Calculated properties

triclinic C8H19NO8 in No. 2 by r2SCAN+rVV10 => electrons per atom (filled shells, N 2p) 3.6, band centre from the valence band top (filled shells, N 2p) -6.38 eV
monoclinic Ag3Br7Re in No. 8 by r2SCAN+rVV10 => electrons per atom (filled shells, Ag 4d) 9.9, band centre from the valence band top (filled shells, Ag 4d) -2.57 eV, electrons per atom (filled shells, Re 5d) 5.2, band centre from the valence band top (filled shells, Re 5d) -3.01 eV, electrons per atom (filled shells, Br 4p) 5.4, band centre from the valence band top (filled shells, Br 4p) -2.78 eV
monoclinic Ga2La8Si in No. 12 by r²SCAN => electrons per atom (filled shells, La 5d) 2.3, band centre from the Fermi level (filled shells, La 5d) -1.28 eV, electrons per atom (filled shells, La 4f) 0.1, band centre from the Fermi level (filled shells, La 4f) -0.91 eV, electrons per atom (filled shells, Ga 4s) 1.2, band centre from the Fermi level (filled shells, Ga 4s) -5.82 eV
monoclinic Ba2GeIn3 in No. 8 by r²SCAN => electrons per atom (filled shells, Ge 4s) 1.6, band centre from the Fermi level (filled shells, Ge 4s) -8.05 eV, electrons per atom (filled shells, Ge 4p) 3.2, band centre from the Fermi level (filled shells, Ge 4p) -2.07 eV
orthorhombic AlEuH5 in No. 19 by r²SCAN => electrons per atom (filled shells, H 1s) 1.2, band centre from the valence band top (filled shells, H 1s) -5.32 eV
trigonal AcO6PbPu in No. 163 by r2SCAN+U => electrons per atom (filled shells, Ac 5f) 0.4, band centre from the valence band top (filled shells, Ac 5f) -2.17 eV, electrons per atom (filled shells, Pu 6d) 1.6, band centre from the valence band top (filled shells, Pu 6d) -3.42 eV, electrons per atom (filled shells, Pu 5f) 4.7, band centre from the valence band top (filled shells, Pu 5f) -2.06 eV
rhombohedral Hf3MoV8 in No. 160 by r²SCAN => electrons per atom (filled shells, Hf 5d) 3.1, band centre from the Fermi level (filled shells, Hf 5d) -1.30 eV, electrons per atom (filled shells, V 3d) 4.0, band centre from the Fermi level (filled shells, V 3d) -1.12 eV, electrons per atom (filled shells, Mo 4d) 5.3, band centre from the Fermi level (filled shells, Mo 4d) -1.53 eV
rhombohedral RhY3Zn8 in No. 160 by r²SCAN => electrons per atom (filled shells, Y 4d) 2.7, band centre from the Fermi level (filled shells, Y 4d) -2.10 eV, electrons per atom (filled shells, Rh 4d) 8.6, band centre from the Fermi level (filled shells, Rh 4d) -2.06 eV, electrons per atom (filled shells, Zn 3d) 10, band centre from the Fermi level (filled shells, Zn 3d) -7.52 eV
monoclinic Cu3Pt7 in No. 12 by r²SCAN => electrons per atom (filled shells, Pt 5d) 9.0, band centre from the Fermi level (filled shells, Pt 5d) -3.37 eV, electrons per atom (filled shells, Cu 3d) 9.7, band centre from the Fermi level (filled shells, Cu 3d) -2.33 eV
hexagonal ordered Hf0.5Ti0.5Sb0.5P0.5 in No. 186 by r²SCAN => electrons per atom (filled shells, Hf 5d) 3.2, band centre from the Fermi level (filled shells, Hf 5d) -3.09 eV, electrons per atom (filled shells, Ti 3d) 3.0, band centre from the Fermi level (filled shells, Ti 3d) -2.22 eV, electrons per atom (filled shells, Sb 5s) 1.5, band centre from the Fermi level (filled shells, Sb 5s) -9.81 eV
monoclinic C18H8F2S2 in No. 14 by r2SCAN+rVV10 => electrons per atom (filled shells, C 2p) 2.7, band centre from the valence band top (filled shells, C 2p) -5.25 eV, electrons per atom (filled shells, H 1s) 0.7, band centre from the valence band top (filled shells, H 1s) -6.17 eV, electrons per atom (filled shells, S 3p) 3.8, band centre from the valence band top (filled shells, S 3p) -3.89 eV
tetragonal Au2HfPd6 in No. 136 by r²SCAN => electrons per atom (filled shells, Hf 5d) 2.7, band centre from the Fermi level (filled shells, Hf 5d) -3.48 eV, electrons per atom (filled shells, Pd 4d) 9.3, band centre from the Fermi level (filled shells, Pd 4d) -2.60 eV, electrons per atom (filled shells, Au 5d) 9.6, band centre from the Fermi level (filled shells, Au 5d) -4.66 eV
CsLiP2O6 in Fdd2 by r²SCAN => electrons per atom (filled shells, Cs 5p) 6.0, band centre from the valence band top (filled shells, Cs 5p) -5.48 eV, electrons per atom (filled shells, P 3p) 1.2, band centre from the valence band top (filled shells, P 3p) -5.34 eV, electrons per atom (filled shells, O 2p) 5.1, band centre from the valence band top (filled shells, O 2p) -2.57 eV
AgScS2 in C2/m by r²SCAN => electrons per atom (filled shells, Ag 4d) 9.8, band centre from the valence band top (filled shells, Ag 4d) -3.51 eV, electrons per atom (filled shells, Sc 3d) 1.6, electrons per atom (filled shells, S 3p) 4.9, band centre from the valence band top (filled shells, S 3p) -2.86 eV
cubic Ca6In2NO in No. 225 by r²SCAN => electrons per atom (filled shells, N 2p) 4.9, band centre from the Fermi level (filled shells, N 2p) -1.96 eV
trigonal C2Cr3Ga2Nb in No. 156 by r²SCAN => electrons per atom (filled shells, Nb 4d) 4.1, band centre from the Fermi level (filled shells, Nb 4d) -3.10 eV, electrons per atom (filled shells, Cr 3d) 5.0, band centre from the Fermi level (filled shells, Cr 3d) -2.55 eV, electrons per atom (filled shells, Ga 4s) 1.2, band centre from the Fermi level (filled shells, Ga 4s) -6.32 eV